Computed values

Compound  Space group  System  Theory  Remark  Result
Ti2CN  I41/amd  Pt migration by the interstitial mechanism, an ordered alloy  r2SCAN meta-GGA  -  Bader charge on Pt at the saddle point -0.21 e; magnetic moment of Pt at the transition state 0 μB; saddle-point relaxation volume 27.0 Å³; closest Pt-N contact in the saddle-point configuration 1.92 Å; closest Pt-C contact in the saddle-point configuration 1.93 Å; closest Pt-Ti contact in the saddle-point configuration 2.12 Å
unmodified rhenium (0001)  -  ordered monolayer of the thiol C10H5F17S (R-SH → RS* + ½ H2, R = 1H,1H,2H,2H-perfluorodecyl), packing density 3.05 molecules/nm², 1 per supercell  rev-vdW-DF2  this kind of calculation missed its lab check; such tilts were far too large  chain tilt angle from the surface normal 46 °
a C dangling bond (backed by three Si, a C adatom over a second-layer C) with B in place of the C near the interface of SiO2 on the polar faces of 4H-SiC  -  0.4 Å into the amorphous SiO2 from interface 1, the Si face, (0001), of 4H-SiC against SiO2  HSE06 hybrid DFT  one site in one model  net spin magnetic moment in charge state +1 1 μB; shortest bond length of the B atom, to C, charge state +1 1.669 Å; intrinsic atomic orbital charge, B atom, q = +1 -0.47 e; max. Hirshfeld spin per atom (Si, q = +1) 0.26 μB
gas-phase dissociative electron attachment e⁻ + AlMe2(StBu) → AlMe(StBu) + CH3⁻  -  -  CCSD(T)//ωB97X-D3(BJ)  not checked against measurements  thermodynamic threshold energy at 0 K 3.44 eV
reaction Al(CH3)2Cl* → Al(CH3)Cl* + CH3* on Al-terminated RuAl(100) precovered with 3.1 (Cp) per nm²  -  lateral cell area: 1.61 nm²  harmonic transition-state theory on optB88-vdW//rev-vdW-DF2  the same calculation in rev-vdW-DF2 missed its lab check on clean surfaces' barriers; the saddle has no imaginary mode on a rigid slab; any barrier to entering the layer is left out; may be too fast, as any rise to the separated fragments isn't counted  log₁₀ of the reaction probability per gas-surface collision at 300 °C, without blocking by the layer -7.7
wurtzite AlN co-doped with Ca (12.5% of cation sites) and Sn (12.5% of cation sites)  -  zero stress, one Al36Ca6Sn6N48 SQS supercell, coherent switching path through the planar layered-hexagonal structure  DFT-LDA  the same calculation in r2SCAN+rVV10 missed its lab check; real films switch at far lower fields  forward-switching intrinsic E_c, from the steepest gradient of the energy–polarization path 25.0 MV/cm; homogeneous-switching coercive field from the path's steepest slope, backward 22.8 MV/cm
a-GaZnO (Ga:Zn = 2:1)  -  O atom (bonded to 2 Ga and 2 Zn at 1.88 to 2.16 Å), quenched structure 5, no defects  HSE06 on r²SCAN geometries  such values missed their lab check; a learned potential made the glass  ¹⁷O quadrupole coupling C_Q (eQV_zz/h) 3.70 MHz
HfO2/SiO2 on Si(110)  -  O atom (bonded to 1 H at 0.98 Å and 2 Si at 1.73 to 1.86 Å; bonded to the added H; 0.8 Å into the amorphous SiO2 from the Si/SiO2 interface at the channel's lower face) at interstitial H (charge +1; 1.5 Å into the amorphous SiO2 from the Si/SiO2 interface at the channel's lower face) in a stack  PBEsol ΔSCF on HSE06 geometries  atoms' shifts narrowly missed their lab check; one small model of the interface  O 1s binding energy shift with respect to the average peak position within the amorphous SiO2 on top of the channel without the defect 2.14 eV; initial-state effect on the O 1s core-level shift relative to the mean O 1s line of pristine amorphous SiO2 on the channel's upper face 2.65 eV; screening part of the O 1s core-level binding-energy shift vs. the average line in defect-free a-SiO2 on the channel's upper face -0.51 eV
α-In2Se3-type monolayer Ga2S2Se (S-Ga-S-Ga-Se, bottom to top)  -  polar phase with the 4-coordinated metal on the bottom, coherent switching at fixed cell from the state with the 4-fold metal below and 6-fold above, s: path length over all atoms  r²SCAN+rVV10  not checked against measurements  electrostatic potential step ΔV at path length s = 4.28 Å (upper minus lower vacuum) 1.71 V
polar orthorhombic (Pca21) Hf0.5Zr0.5O2 with Y on 12.5% of the cation sites and W on 6.25% of the cation sites  -  stress-free, one quasi-random Hf13Zr13Y4W2O64 cell, uniform polarization reversal through the tetragonal structure  r²SCAN+rVV10  -  V/N_cation at the transition state 34.49 Å³; calculated band gap (at the transition state) 2.9 eV
Mg-Zr co-doped h-BN-like AlN (16.7% Mg, 16.7% Zr of cation sites), constrained to be planar  -  in-plane lattice fixed to that of wurtzite (0001) at +3% biaxial strain, one Al32Mg8Zr8N48 special quasirandom structure  r²SCAN+rVV10  -  N effective coordination number 4.1; mean bond length around N 1.965 Å
amorphous Si3N4 with 4.3 NH2 and 4.3 NH per nm²  -  reaction NH2* + H2O2 → OOH* + NH3 (surface group's replacement), lateral cell size 1.16 nm²  HSE06-D3(BJ)//r²SCAN+rVV10  its edge-sharing tetrahedra may be unusually reactive; one patch of a glass that a learned potential made  calculated thin-slab band gap including surface states after the reaction and removal of any gaseous product 4.61 eV; slab HOMO energy vs. vacuum after reaction (any gas-phase product removed) -5.54 eV; lowest unoccupied eigenvalue of the final-state slab (E_vac = 0, any gas-phase product removed) -0.94 eV
monoclinic HfO2  P21/c  Nb on Hf's site next to interstitial H, charge +1, spin 1/2, about C1 symmetry, nucleus: Nb with 7 O at 2.05 to 2.20 Å and 1 H at 2.33 Å, part of the defect and with the most spin  r²SCAN on HSE06 geometries  transition-metal guests' couplings missed their lab check; much of the isotropic part may be the PAW potential's error; the PAW potential put a test molecule's isotropic part far off; the orbital term is left out, and may be large; in a test radical the isotropic part was over 25% off the all-electron value  A_iso(⁹³Nb) -283 MHz
S-modified Mo(100) (5.1 S nm⁻² added to the bare surface)  -  recoil ejection of S from the surface, PKA: outermost S with 5 S–Mo bonds to the surface, direction: outward normal, cell: 0.79 nm², temperature: 0 K  r2SCAN meta-GGA  this method missed its lab check on differences between elements' cohesive energies  unrelaxed removal energy of neutral S (all atoms fixed) 6.91 eV
S at the site of a nitrogen dangling bond with three Ga neighbours, near the interface of SiO2 grown on the polar faces of Al0.25Ga0.75N  -  1.1 Å into the Al0.25Ga0.75N from its (000-1) nitrogen-face interface with SiO2 (interface 2)  r2SCAN meta-GGA  one site in one model; shallow levels aren't counted; the carrier is trapped on other atoms nearby  lowest-energy charge state with the Fermi level at the Al0.25Ga0.75N valence band edge 1 e; equilibrium charge state with E_F at the conduction band edge of Al0.25Ga0.75N 0.00 e
bare Ge(100), with buckled dimers (p(2×2))  -  reaction TiCl3* → TiCl2* + Cl* (further dissociation; following TiCl4 → TiCl3* + Cl*; the grafted Ti is bonded to two Ge of the surface), 1.28 nm² cell  RPBE//r²SCAN+rVV10  not checked against measurements; a spin crossing wasn't calculated  reaction barrier 1.67 eV